Calculated properties

[DFT-r2SCAN] Ti4SiBi2 in I4/mcm: magnetic moment = 0.00 μB per atom
[DFT-r2SCAN] In2Ag2Pd2ZrMg in P-4m2: theoretical band gap = 0.00 eV
[DFT-r2SCAN] InCu3Pd4 in I4/mmm: field gradient Vzz (Pd) = -2.73 ×10²¹ V/m², field gradient's asymmetry (Pd) = 0.61, quadrupole coupling size (Pd) = 43.6 MHz, highest NQR line (Pd) = 12.3 MHz, field gradient Vzz (In) = -1.91 ×10²¹ V/m², field gradient's asymmetry (In) = 0.00
[DFT-r2SCAN] Ga3PtRhSc3Ge in P-6: shear modulus = 54.0 GPa, Young's modulus = 141 GPa, Poisson ratio = 0.31, density = 7.61 g/cm³, hydrostatic bulk modulus = 121 GPa, universal anisotropy index = 0.76
[r²SCAN+U shifted to the HSE06 gap] SrCo2(PO4)2 in P-1: onset of direct absorption at 1 per μm = 5.14 eV, theoretical onset above band gap = 0.32 eV, onset of direct absorption at 10 per μm = 6.47 eV, direct absorption at 589 nm = 0.00 per μm, efficiency of an ideal solar cell 0.5 μm thick by direct absorption = 0.0 %
[DFT-r2SCAN] TaRh5In4 in P4/mmm: plasma frequency = 4.43 eV, rms Fermi velocity = 5.01 ×10⁵ m/s, resistivity times mean free path = 14.5 ×10⁻¹⁶ Ω m², lowest plasma frequency = 4.11 eV, highest plasma frequency = 4.99 eV, resistivity times mean free path along best axis = 13.4 ×10⁻¹⁶ Ω m²
[DFT-r2SCAN] Al3Hf5N in P63/mcm: interband ε2 (0.5 eV) = 38, interband ε2 (0.75 eV) = 35, interband ε2 (1 eV) = 30, interband ε2 (1.25 eV) = 26, interband ε2 (1.5 eV) = 26, interband ε2 (2 eV) = 23
[DFT-r2SCAN] Ru4Ta3Mg in Pmmm: plasma frequency = 3.49 eV, rms Fermi velocity = 4.41 ×10⁵ m/s, resistivity times mean free path = 19.5 ×10⁻¹⁶ Ω m², lowest plasma frequency = 2.63 eV, highest plasma frequency = 4.17 eV, resistivity times mean free path along best axis = 14.0 ×10⁻¹⁶ Ω m²
[DFT-r2SCAN] La2MgHfO6 in R-3: electron effective mass = 3.90 electron masses
[r²SCAN+rVV10] Ti2BiSe6 in C2/m: reflectance (450 nm) = 32 %, reflectance (550 nm) = 38 %, reflectance (633 nm) = 39 %, reflectance (650 nm) = 40 %
[r²SCAN+rVV10] CaC2S2O6F6 in R-3: gap slope with pressure = 290 meV/GPa, theoretical gap slope with log volume = -2.02 eV, theoretical least direct gap slope with log volume = -4.03 eV, hydrostatic bulk modulus = 7.0 GPa
[DFT-r2SCAN] CuIrCa in Imma: site moments (Ir) = 0.31 μB
[r²SCAN+rVV10] K8Bi2Se in Immm: nearest neighbours (K–Se) = 3.25 Å, nearest neighbours (K–K) = 3.49 Å, nearest neighbours (K–Bi) = 3.63 Å
[r²SCAN+U] Li6CuF8 in I4/mmm: field gradient Vzz (Cu) = 29.8 ×10²¹ V/m², field gradient's asymmetry (Cu) = 0.00, quadrupole coupling size (Cu) = 159 MHz, highest NQR line (Cu) = 79.4 MHz
[DFT-r2SCAN] GaCu3Hf2 in Fmmm: width of hyperbolic range = 0.00 eV, mean interband ε2 from 800 to 2500 nm = 26
[r²SCAN shifted to the HSE06 gap] TbErAg2S4 in Cmm2: refractive index at long wavelengths = 2.58, electronic permittivity = 6.67, refractive index at 589 nm = 2.78, birefringence at long wavelengths = 0.083, birefringence at 589 nm = 0.082, onset of direct absorption at 1 per μm = 2.77 eV
[DFT-r2SCAN] Ga2AgY in Pnma: states at the Fermi level per eV per atom of its element (Y 4d) = 0.18, states at the Fermi level per eV per atom of its element (Ag 4d) = 0.013, states at the Fermi level per eV per atom of its element (Ga 4s) = 0.011, states at the Fermi level per eV per atom of its element (Ga 4p) = 0.056
[DFT-r2SCAN] Pu3K2O6 in C2/m: magnetisation = 0.79 T, spin polarisation at Fermi level = 100 %
[DFT-r2SCAN] ZnKRb2F6 in I4/m: field gradient Vzz (Rb) = -0.91 ×10²¹ V/m², field gradient's asymmetry (Rb) = 0.00, quadrupole coupling size (Rb) = 2.95 MHz, highest NQR line (Rb) = 1.47 MHz, field gradient Vzz (K) = -0.34 ×10²¹ V/m², field gradient's asymmetry (K) = 0.00
[DFT-r2SCAN] Pt6MnHf in P4/mmm: interband ε2 (0.5 eV) = 28, interband ε2 (0.75 eV) = 31, interband ε2 (1 eV) = 27, interband ε2 (1.25 eV) = 27, interband ε2 (1.5 eV) = 24, interband ε2 (2 eV) = 31
[DFT-r2SCAN] PbCdGeO5 in C2/c: electrons per atom (filled shells, Ge 4s) = 0.5, band centre from the valence band top (filled shells, Ge 4s) = -6.59 eV, electrons per atom (filled shells, Ge 4p) = 1.0, band centre from the valence band top (filled shells, Ge 4p) = -3.45 eV, electrons per atom (filled shells, O 2p) = 5.0, band centre from the valence band top (filled shells, O 2p) = -1.93 eV
[r²SCAN+U] CoSrTeO5 in C2/c: field gradient Vzz (Sr) = 12.5 ×10²¹ V/m², field gradient's asymmetry (Sr) = 0.20, quadrupole coupling size (Sr) = 92.0 MHz, highest NQR line (Sr) = 15.3 MHz, field gradient Vzz (Co) = 4.34 ×10²¹ V/m², field gradient's asymmetry (Co) = 0.24
[DFT-HSE06] InFeKH6 in P312: theoretical least direct gap = 3.22 eV, theoretical band gap with spin-orbit coupling = 3.18 eV
[DFT-HSE06] C28H16Cu2F8N2O10 in P-1: theoretical least direct gap = 4.24 eV
[r²SCAN + SOC] calcium hexafluorotitanate in Fm-3m: valence spin splitting = 0.00 meV, valence spin splitting coefficient α = 0.00 eV Å, conduction spin splitting = 0.00 meV, conduction spin splitting coefficient α = 0.00 eV Å
[DFT-r2SCAN] NiSi2 in Fm-3m: absorption of a small sphere in water (400 to 700 nm) = 7.5 μm²/μm³, absorption of a small sphere in water (700 to 1350 nm) = 9.4 μm²/μm³
[DFT-r2SCAN] PaLiF6 in R-3: r2SCAN gap without the coupling = 4.80 eV
[r²SCAN+rVV10] SnAlInF6 in Cm: quadrupole coupling size (Al) = 1.66 MHz, highest NQR line (Al) = 0.476 MHz, field gradient Vzz (Sn) = -14.7 ×10²¹ V/m², field gradient's asymmetry (Sn) = 0.03
[DFT-HSE06] Y2NdNa3S6 in C2/m (remark: 4f levels left out): theoretical band gap = 3.20 eV
[DFT-r2SCAN] Pt14NiV in P4/mmm: mean Bader charge (V) = 1.45 e, mean Bader charge (Ni) = 0.58 e, mean Bader charge (Pt) = -0.15 e
[DFT-r2SCAN] Ga2Au8Sc in C2/m: plasma frequency = 3.99 eV, rms Fermi velocity = 7.62 ×10⁵ m/s, resistivity times mean free path = 25.4 ×10⁻¹⁶ Ω m², lowest plasma frequency = 3.26 eV, highest plasma frequency = 4.60 eV, resistivity times mean free path along best axis = 19.9 ×10⁻¹⁶ Ω m²
[r²SCAN+U] Tl2ZnNiF6 in P4/mmm: electron mass (in the ab plane) = 0.83 m_e, electron mass (along c) = 1.3 m_e